Compound & Symmetry & System & Method & Remark & Energy of the lowest plasmon for the best-conducting or the mean polarisation [eV] \\
\hline
Ni$_5$Ge$_3$ & C2/c & wavelength: 250, thickness: 10 & PBEsol, for the best-conducting or the mean polarisation & above a zero of ε1 at 2.42 eV that is too damped to count & 17.78 \\
Sc3AsTe2 & C2/m & - & r²SCAN, for the best-conducting or the mean polarisation & above a zero of ε1 at 1.39 eV that is too damped to count & 17.19 \\
CaMgPd & Pnma & - & r²SCAN, for the best-conducting or the mean polarisation & - & 7.30 \\
CrTi$_3$Te$_6$ & R$\bar{3}$ & - & r²SCAN, for the best-conducting or the mean polarisation & above a zero of ε1 at 0.34 eV that is too damped to count & 17.39 \\
SrLaCuSi3 & Fmmm & - & r²SCAN, for the best-conducting or the mean polarisation & above a zero of ε1 at 0.74 eV that is too damped to count & 13.57 \\
Sc5Sb4S & I4/m & - & r²SCAN, for the best-conducting or the mean polarisation & above a zero of ε1 at 0.70 eV that is too damped to count & 16.17 \\
Ti$_4$Fe & I4/m & - & r²SCAN+rVV10, for the best-conducting or the mean polarisation & above a zero of ε1 at 1.14 eV that is too damped to count & 9.56 \\
HfTaC & Pnma & - & r²SCAN, for the best-conducting or the mean polarisation & above a zero of ε1 at 1.12 eV that is too damped to count & 21.36 \\
W2NiP3 & C2/m & - & r²SCAN, for the best-conducting or the mean polarisation & above a zero of ε1 at 1.66 eV that is too damped to count & 23.14 \\
Nb8Ru & Fmmm & - & r²SCAN+rVV10, for the best-conducting or the mean polarisation & - & 10.83 \\
Hf$_2$CS MAX phase & - & - & r²SCAN, for the best-conducting or the mean polarisation & above a zero of ε1 at 0.84 eV that is too damped to count & 21.56 \\
Hf4CO & P21/c & - & r²SCAN+rVV10, for the best-conducting or the mean polarisation & above a zero of ε1 at 2.04 eV that is too damped to count & 17.16 \\
In4SnBi4 & I4/m & - & r²SCAN+rVV10, for the best-conducting or the mean polarisation & - & 12.73 \\
ThCo$_2$Ga$_3$ & P6/mmm & - & r²SCAN, for the best-conducting or the mean polarisation & above a zero of ε1 at 2.25 eV that is too damped to count & 14.99 \\
Sr$_2$Au$_3$As & Fmmm & - & r²SCAN+rVV10, for the best-conducting or the mean polarisation & above a zero of ε1 at 0.75 eV that is too damped to count & 9.48 \\
Ta$_2$V$_2$AuC$_3$ & P6$_3$/mmc & - & r²SCAN, for the best-conducting or the mean polarisation & above a zero of ε1 at 0.36 eV that is too damped to count & 12.05 \\
V$_3$Te & Pm$\bar{3}$n & - & r²SCAN, for the best-conducting or the mean polarisation & above a zero of ε1 at 0.65 eV that is too damped to count & 20.97 \\
ErNi3Al9 & R32, No. 155 & - & r²SCAN, for the best-conducting or the mean polarisation & above a zero of ε1 at 0.75 eV that is too damped to count & 16.25 \\
Sr$_4$Nb$_3$O$_{10}$ & I4/mmm & - & r²SCAN, for the best-conducting or the mean polarisation & - & 2.06 \\
Nb$_3$Se$_4$ & P6$_3$/m & wavelength: 633, thickness: 10 & r²SCAN, for the best-conducting or the mean polarisation & above a zero of ε1 at 0.79 eV that is too damped to count & 21.24 \\
Sr$_4$NiZn$_3$ & Pm & wavelength: 555, thickness: 200 & r²SCAN, for the best-conducting or the mean polarisation & - & 5.49 \\
In$_3$Te$_2$Se$_2$ & C2/m & - & r²SCAN+rVV10, for the best-conducting or the mean polarisation & above a zero of ε1 at 0.98 eV that is too damped to count & 14.99 \\
YAgAl2 & Cmcm & - & r²SCAN, for the best-conducting or the mean polarisation & above a zero of ε1 at 0.60 eV that is too damped to count & 13.94 \\
Sc$_3$CoSi$_2$ & Pnma & - & r²SCAN, for the best-conducting or the mean polarisation & above a zero of ε1 at 0.27 eV that is too damped to count & 15.78 \\
Bi$_{12}$SbO$_{20}$ & I23 & - & r²SCAN, for the best-conducting or the mean polarisation & - & 0.65 \\
TbScTe & P4/nmm & - & r²SCAN+rVV10, for the best-conducting or the mean polarisation & above a zero of ε1 at 0.78 eV that is too damped to count & 15.55 \\
Cu5Sn2Te7 & C2 & - & r²SCAN, for the best-conducting or the mean polarisation & above a zero of ε1 at 0.74 eV that is too damped to count & 15.51 \\
Mn3Fe & Pmmm & - & r²SCAN, for the best-conducting or the mean polarisation & above a zero of ε1 at 1.82 eV that is too damped to count & 14.76 \\
La$_4$Ge$_2$Bi & I$\bar{4}$2d & - & r²SCAN, for the best-conducting or the mean polarisation & above a zero of ε1 at 0.52 eV that is too damped to count & 12.88 \\
NiGeSb & Pbca & - & r²SCAN+rVV10, for the best-conducting or the mean polarisation & above a zero of ε1 at 0.26 eV that is too damped to count & 17.64 \\
Ti$_2$CS MAX phase & - & - & r²SCAN, for the best-conducting or the mean polarisation & above a zero of ε1 at 2.41 eV that is too damped to count & 9.47 \\
Ti$_2$CN & R$\bar{3}$m & - & r²SCAN, for the best-conducting or the mean polarisation & above a zero of ε1 at 1.72 eV that is too damped to count & 12.21 \\